DFT results

r2SCAN-D4//ωB97X-D3(BJ) predicts that the gas-phase BHCl2···AlH3 adduct formed prior to ligand exchange to BH2Cl and AlH2Cl (multiplicity: singlet) (remark: not checked against measurements) has a relative enthalpy ΔH at 298 K (isolated reactants taken as zero) of -92.8 kJ mol⁻¹.